Pd4Ga3Al [R3, No. 146] / r2SCAN meta-GGA / reflectance dip wavelength 720 nm / reflectance R(λ_dip) 52 %
ScRuH [Pmma, No. 51] / r2SCAN meta-GGA / reflectance dip wavelength 460 nm / reflectance R(λ_dip) 44 %
Sr2Sn3 [P4/mbm, No. 127] / r2SCAN meta-GGA / reflectance dip wavelength 440 nm / reflectance R(λ_dip) 40 %
copper(I) gallium oxide [I-42d, No. 122] / r2SCAN meta-GGA / reflectance dip wavelength 610 nm / reflectance R(λ_dip) 10 %
Sc6Sn2O [Fm-3m] / r2SCAN meta-GGA / reflectance dip wavelength 680 nm / reflectance R(λ_dip) 34 %
SrMg2Au2Ga2 [R-3m, No. 166] / r2SCAN meta-GGA / reflectance dip wavelength 520 nm / reflectance R(λ_dip) 42 %
UAsTe [P4/nmm, No. 129] / r²SCAN+rVV10 / reflectance dip wavelength 570 nm / reflectance R(λ_dip) 33 %
BaSrAu2In2 [P-3m1, No. 164] / r2SCAN meta-GGA / reflectance dip wavelength 400 nm / reflectance R(λ_dip) 17 %
Pt7Sb [Fm-3m, No. 225] / r2SCAN meta-GGA / reflectance dip wavelength 420 nm / reflectance R(λ_dip) 54 %
BaPdAuGaSn [P4/nmm, No. 129] / r2SCAN meta-GGA / reflectance dip wavelength 400 nm / reflectance R(λ_dip) 37 %
TiCrMnAl [F-43m, No. 216] / r2SCAN meta-GGA / reflectance dip wavelength 400 nm / reflectance R(λ_dip) 48 %
ZrReSi [P-62m] / r2SCAN meta-GGA / reflectance dip wavelength 430 nm / reflectance R(λ_dip) 50 %